Calculated properties

the reaction Al(N(CH3)2)Cl* → AlCl* + N(CH3)2* on Al-terminated D023-ZrAl3(110) | harmonic transition-state theory on RPBE//rev-vdW-DF2 | log10 k_fwd (s⁻¹) at 200 °C 5.4 | log10 k_fwd (s⁻¹) at 300 °C 6.9 | log10 k_fwd (s⁻¹) at 400 °C 7.9 | log10 of the backward rate constant in site⁻¹ s⁻¹ at 300 °C and unit coverages 7.0
interstitial H in amorphous In-Ga-Sn oxide (In:Ga:Sn = 4:1:1) | HSE06 (relaxed in HSE06) (remark: a learned potential made the glass; not checked against measurements) | site-to-site spread (SD) of the lowest single-hop O–O proton transfer barrier, q = +1 0.32 eV
Aurivillius-phase Bi2O9SrTa2 [Cmc21], Ir_Sr | DD-RSH-CAM | distance between Ir and its nearest neighbor O in the +3 charge state 1.89 angstrom | displacement of Ir from the lattice site in charge state +3 1.07 angstrom | distance between Ir and its nearest neighbor O in the +1 charge state 1.92 angstrom | displacement of Ir from the lattice site in charge state +1 1.11 angstrom | distance between Ir and its nearest neighbor O in the -1 charge state 2.04 angstrom | displacement of Ir from the lattice site in charge state -1 1.07 angstrom
bare β-Ga2O3(010), surface O atom (bonded to 2 Ga, and to Si of the adsorbate; level with the adsorbate-free surface's top heavy atom) beside reacted SiH4 (split into SiH3 (on O) and H (on Ga)), coverage 0.73 per nm² | r²SCAN on r²SCAN+rVV10 geometries (remark: the surface is metastable, as it has a lower form; other products may be lower) | Q_Bader of O (ground state) -1.48 e | Bader charge on O in the core-hole state, including the charge of the hole -0.88 e
M-phase (P21/c) HfO2 (111) film with 6 layers of metal ions and vacuum on both sides, bare, doped with 1 La for Hf and 1 interstitial H per 49 Å² cell, dopants in the middle layers | one-shot HSE06 on r²SCAN+rVV10 orbitals and geometries (remark: not checked against measurements; the k-mesh can miss a band edge) | ionization energy (IE) on the side with the higher vacuum energy 7.92 eV | ionisation energy on the lower-vacuum-level side 7.86 eV | χ (face with higher E_vac) 2.21 eV | electron affinity χ at the face with the lower vacuum level 2.16 eV | calculated bandgap energy (counting any surface states) 5.70 eV
short-circuited Mo(110)/Pca2_1-Hf0.5Zr0.5O2(001)/Mo(110) heterostructure, 8 cation planes thick, ordered alloy, epitaxially strained bcc Mo, ideally abrupt interfaces, single polar domain, polarization with cubic fluorite as zero, directed toward the top, extra O atom between bottom-counted cation planes 2 and 3, one per 79 Å², neutral | PBEsol with a finer k-mesh on r²SCAN+rVV10 geometries (remark: not checked against measurements) | uncorrected formation energy of the extra O referenced to O2 at 0 K 1.24 eV
α-quartz O2Si, Zr_Si-Al_Si, μ_tot(q = +1) = 2 μB, μ_tot(q = 0) = 1 μB, q = 0 in a metastable atomic configuration | HISS (remark: it has rearranged away from the named sites; the same atoms are lower as another defect; the carrier changes its orbital on the way; one vibration describes it poorly; from an extrapolated curve; such barriers missed their lab check, and real ones can be far lower) | ΔE_b for hole capture, q = 0 (classical, from potential energy curves along the configuration coordinate) 1.69 eV | Marcus barrier height for hole trapping at the defect with charge 0 0.29 eV
oxygen vacancy (V_O) in the vicinity of the Al2O3/Si(001) interface, 0.5 Å deep in amorphous Al2O3, measured from interface 2, the lower (001) face of Si, at a site with 1 Al and 1 Si nearest neighbours | HISS (remark: one site in one model; shallow levels aren't counted) | defect charge stable across the Si bandgap 0.00 e
In-Zn-O in the amorphous phase (In:Zn at. ratio 1:5), O atom (bonded to 4 Zn; 3.55 Å from the defect) at interstitial H (charge +1; as a hydroxyl; nearest metals Zn at 2.2 Å, Zn at 2.4 Å, Zn at 2.5 Å, Zn at 2.6 Å and Zn at 3.0 Å) | r2SCAN (remark: such values missed their lab check; a learned potential made the glass; includes a lasting rearrangement of the glass) | ¹⁷O quadrupolar coupling constant C_Q 2.05 MHz | electric field gradient asymmetry parameter 0.31
Se-doped AlP (F-43m, 3.8×10²⁰ cm⁻³, 1.56% of P sites substituted), periodically repeated neutral dopants, lattice constants fixed at the undoped r2SCAN values, no SOC | LAK on r²SCAN geometries (remark: not checked against measurements) | band velocity at E_F normalised to the undoped value after correction for band folding by the dopant array 1.01 | spectral weight retained by the unfolded band at E_F 94 % | fraction of the band's weight on selenium at the Fermi surface 1.8 % | percentage contribution of the replaced atom to the undoped band at the Fermi level 0.7 %
Ru growth on Ru(10-15) by thermal ALD with sequential pulses of Ru(η6-ethylbenzene)(η4-1,3-cyclohexadiene) and N2H4, doses: 10 Pa for 2 s then 100 Pa for 10 s, with 5 s purges, PhEt: ethylbenzene, chd: 1,3-cyclohexadiene | a mean-field microkinetic model on r²SCAN+rVV10//rev-vdW-DF2 (worse than guessing on published processes) (remark: this model missed its lab check; every site acts as a step edge in the model; the precursor already loosens a ligand as it lands; the model has no sink for the precursor's carbon, so any that stays limits growth; unlimited, CVD-like growth from an endless supply of gas, with solid C favoured) | net GPC (Ru, 100 °C) 0.20 atoms/nm²
amorphous In-Ga-Zn-O (In:Ga:Zn = 1:3:2), O atom (bonded to 1 In and 2 Ga; 3.49 Å from the defect) at an O vacancy (charge +2; the missing O was bonded to 3 Ga; nearest metals Ga at 1.9 Å, Ga at 2.1 Å, Ga at 2.4 Å, Ga at 3.3 Å and Ga at 3.3 Å) | r2SCAN (remark: such values missed their lab check; a learned potential made the glass; includes a lasting rearrangement of the glass) | ¹⁷O quadrupolar coupling constant C_Q 3.85 MHz | electric field gradient asymmetry parameter 0.78
Ga-Zn-O in the amorphous phase (Ga:Zn at. ratio 2:1), O atom (bonded to 1 Ga and 2 Zn; 3.81 Å from the defect) at interstitial H (charge -1; as a hydroxyl; nearest metals Ga at 2.4 Å, Zn at 2.5 Å, Zn at 2.6 Å, Zn at 2.6 Å and Ga at 2.7 Å) | r2SCAN (remark: such values missed their lab check; a learned potential made the glass; metals trap two of the electrons; includes a lasting rearrangement of the glass) | ¹⁷O quadrupolar coupling constant C_Q 5.04 MHz | electric field gradient asymmetry parameter 0.82
MoCl4* + SiI3* → MoCl3* + SiClI3* over the Si-terminated (10-11) surface of the hexagonal polymorph of MoSi2 | rev-vdW-DF2 (remark: the surface itself rearranges; a lower path, on which other bonds change too, may exist) | d_TS(Mo-Cl), breaking bond 3.35 angstrom | Cl–Si distance in the transition state, forming bond 2.64 angstrom | absolute value of the transition-state imaginary frequency, frozen slab 56 cm^-1 | net adsorbate charge at the transition state from Bader analysis -1.38 e | ZPVE correction to the forward barrier height 0.00 eV
protonolysis reaction RhCl2I(g) + HI(g) → RhClI2(g) + HCl(g) | collision-limit rate theory on PW6B95-D3(BJ)//ωB97X-D3(BJ) (remark: the same calculation in ωB97M-V missed its lab check on rates; no saddle was found, and the real rate may be far lower; a ground state's spin is unsure; needs a change of spin, so may be far slower) | log10 of the upper limit to the high-pressure rate constant (cm³ molecule⁻¹ s⁻¹) for the singlet pathway at 100 °C -9.6 | log10 of the upper limit to the high-pressure rate constant (cm³ molecule⁻¹ s⁻¹) for the singlet pathway at 200 °C -9.6 | log10 of the upper limit to the high-pressure rate constant (cm³ molecule⁻¹ s⁻¹) for the singlet pathway at 300 °C -9.5 | log10 of the upper limit to the high-pressure rate constant (cm³ molecule⁻¹ s⁻¹) for the singlet pathway at 400 °C -9.5
Ir(CH2CHCH2)2* → Ir(CH2CHCH2)(CH2CHCH)* + H* on Ir(100) | r²SCAN+rVV10//rev-vdW-DF2 (remark: the same calculation in rev-vdW-DF2 missed its lab check) | forward activation barrier from the adsorbed reactant 0.31 eV
Al-terminated NiAl(100) surface with one Al atom at 5.7 Å depth replaced by Ru | rev-vdW-DF2 | Ru height above the topmost atoms of the clean surface -5.70 angstrom | displacement Δr of Ru from its nominal lattice site 0.03 angstrom | shortest d(Ru–Ni) 2.56 angstrom | shortest d(Ru–Al) 2.74 angstrom | Bader charge of the ruthenium atom -0.72 e | maximum host-atom displacement 0.11 angstrom
In-Ga-O in the amorphous phase (In:Ga at. ratio 1:5), H atom (of a hydroxyl; nearest O at 0.977 and 1.95 Å; its O has Ga at 1.90 Å (which has 4 O), Ga at 2.06 Å (5 O)) at interstitial H (charge +1; as a hydroxyl; nearest metals Ga at 2.4 Å, Ga at 2.6 Å, Ga at 2.9 Å, Ga at 2.9 Å and In at 3.1 Å) | HSE06 on r²SCAN geometries (remark: such values missed their lab check, which had only other elements; a learned potential made the glass; includes a lasting rearrangement of the glass) | ²H C_Q 0.259 MHz | electric field gradient asymmetry parameter 0.05
gaseous TaI2, name: tantalum diiodide | binary-encounter-Bethe (BEB) theory on Hartree-Fock orbitals with an ωB97M-V threshold (remark: not checked against measurements; a ground state's spin is unsure) | ionization rate constant K_iz for Maxwellian electrons at T_e = 2 eV 1.1e-15 m³/s | ionization rate constant K_iz for Maxwellian electrons at T_e = 3 eV 7.2e-15 m³/s | ionization rate constant K_iz for Maxwellian electrons at T_e = 5 eV 3.7e-14 m³/s
gaseous GaMe2(iPr), name: isopropyldimethylgallium | G0W0@ωB97X-D3(BJ)//ωB97X-D3(BJ) (remark: not checked against measurements) | electron binding energy of occupied level 8, numbered downward from the highest with degenerate levels taken together 15.2 eV | electron binding energy of occupied level 9, numbered downward from the highest with degenerate levels taken together 18.8 eV | electron binding energy of occupied level 10, numbered downward from the highest with degenerate levels taken together 21.7 eV | electron binding energy of occupied level 11, numbered downward from the highest with degenerate levels taken together 22.1 eV | electron binding energy of occupied level 12, numbered downward from the highest with degenerate levels taken together 24.5 eV | electron binding energy of occupied level 13, numbered downward from the highest with degenerate levels taken together 25.2 eV
rutile (O2Ti), Co_Ti, charge 0, spin 1/2, about C1 symmetry, nucleus: Co with 6 O at 1.85 to 1.91 Å, part of the defect and with the most spin | HSE06 (remark: transition-metal guests' couplings missed their lab check; a lower, rearranged state exists; the orbital term is left out, and may be large) | ⁵⁹Co principal hyperfine coupling constant (smallest in magnitude) -15.8 MHz | ⁵⁹Co principal hyperfine coupling constant (second largest in magnitude) 41.4 MHz | principal value of A(⁵⁹Co) with the largest absolute value -365 MHz | core spin-polarization correction to the ⁵⁹Co isotropic hyperfine parameter a_iso -274 MHz
aqueous Hf–N bond cleavage by H2O in HfF3-NH2 (oxidized Hf nitride surface cluster), microsolvated by 3 additional waters, hydrolysis in pure water | PBE0-D3(BJ)/SMD//B3LYP-D4 (remark: this method missed its lab check; the change with temperature is unreliable; the metal has fewer neighbors than in many solids, so may react far more easily than its film; the metal may hold too few waters; ωB97M-V's barriers on metals are below measured ones) | per-bond log10 TST rate (rate in s⁻¹) in water alone at T = 80 °C 5.4 | per-bond log10 TST rate (rate in s⁻¹) in water alone at T = 160 °C 6.7
additional O atom in a-Ta39Al14N47, model-averaged, top saddle of the lowest-energy percolating diffusion path | r2SCAN (remark: a learned potential made the glass) | nearest-neighbour distance of O 1.97 angstrom | number of host atoms coordinating O 3.3
second intermediate in the aqueous cleavage of the Si-Si bond of Si(OH)3-SiH2SiH3 (a cluster model of silicon) by OH⁻, 3 further explicit waters, etchant at 1 mol/L, associative path; at this point: with the bond broken and a new group on the center | ωB97M-V/SMD//B3LYP-D4 | IAO partial charge of the central Si 1.93 e | IAO charge on the leaving Si -0.34 e
(0001) face of beta-Si3N4 carrying 6.0 NH2 sites and 6.0 NH sites per nm², band of the symmetric N-H stretch of weakly hydrogen-bonded NH2 bonded to Si (one mode per cell) at the reacting site before the step N-H* + SiCl4 → N-SiCl3* + HCl, cell area 1.5 nm² | r²SCAN+rVV10 (remark: not checked against measurements) | surface-normal component of the infrared intensity per cell 0.0 km/mol
lone Mg adatom on bare wurtzite ZnO(10-10), not reacted with the substrate | PBEsol (remark: the same calculation in r2SCAN+rVV10 missed its lab check; rests on an intact structure that is metastable against reacting with the surface) | −E_ads, relative to the free atom (positive for stable adsorption) 1.97 eV
m-O2Zr, Ir_Zr, M_tot = 1 μ_B at q = 0, M_tot = 0 μ_B at q = -1 | r2SCAN (remark: the host also self-traps holes; such energies were too low in their lab check) | E_em for hole capture at q = -1 (vertical, if radiative) 1.26 eV | vertical photoionization energy for hole emission from charge state 0 2.78 eV
RuAl/ZrO2/RuAl capacitor (polar Pca2_1 (001) film, (110) electrodes, short-circuited), 8 cation planes thick, CsCl-type RuAl strained to fit the film, abrupt single-domain model, polarization counted from cubic fluorite, polarized from bottom to top, with one O moved from the film's outermost layer into the electrode at the bottom interface, one per 80 Å², neutral cell, planes counted from the interface that the polarization points away from | r²SCAN+rVV10 (remark: not checked against measurements) | N(E_F) in cation plane 1 0.060 per eV per cation | N(E_F) in cation plane 2 0.0029 per eV per cation | N(E_F) in cation plane 3 0.00022 per eV per cation | N(E_F) in cation plane 4 1.7e-05 per eV per cation | N(E_F) in cation plane 5 3.9e-05 per eV per cation | N(E_F) in cation plane 6 0.00047 per eV per cation
Ge(100)(2×1)-I, one I atop each dimer atom, etch step (*Ge)2(*GeI)GeI + I(g) → (*Ge)2GeI2 + *GeI• (I• breaking the Ge-Ge dimer bond), 1.28 nm² surface cell | HSE06-D3(BJ)//r²SCAN+rVV10 with a ωB97M-V cluster correction (remark: r2SCAN+rVV10 missed its lab check on barriers; a barrierless path may exist; its electronic state is in doubt; semilocal DFT tends to lower or remove radicals' barriers; the product isn't quite the equation's) | E_a,reverse relative to an intermediate 0.72 eV
4H-CSi, V_C-P_Si, C(k) and Si(k) sites, spin moment 1 μB in the +2 charge state and 0 μB in the +1 charge state, with the +1 state in a metastable geometry | HSE06 (remark: such barriers missed their lab check, and real ones can be far lower) | classical activation energy for electron capture at charge +2, from the CC diagram 2.36 eV | non-radiative electron-capture barrier by Marcus theory, starting from charge state +2 1.67 eV | ΔE_b for hole capture, q = +1 (classical, from potential energy curves along the configuration coordinate) 0.14 eV | Marcus barrier height for hole trapping at the defect with charge +1 0.14 eV
gaseous Cr(OAc)3, name: tris(acetato)chromium | binary-encounter-Bethe (BEB) theory on Hartree-Fock orbitals with an ωB97M-V threshold (remark: not checked against measurements) | maximum of the total ionization cross section σ_ion(E) for electron collisions 22.3 Å² | energy of the electron-impact ionisation cross-section maximum 96 eV
SiO2 on 4H-SiC(1-100), Si atom (bonded to 4 O at 1.59 to 1.65 Å; 3.3 Å from the defect's centre; 2.0 Å into the amorphous SiO2 from the interface) at a Si dangling bond (backed by three C) (charge 0; spin moment 1 μB; 0.4 Å into the 4H-SiC from the interface) in a stack | PBEsol ΔSCF on HSE06 geometries (remark: atoms' shifts narrowly missed their lab check; one small model of the interface; the frozen core made Si's shifts 12% too large in test molecules; includes this model's interface dipole) | initial-state (IS) core-level shift ΔE_IS of Si 2p, with the mean binding energy inside defect-free 4H-SiC taken as zero 0.75 eV | final-state contribution to the Si 2p core-level shift relative to the mean line inside defect-free 4H-SiC 1.08 eV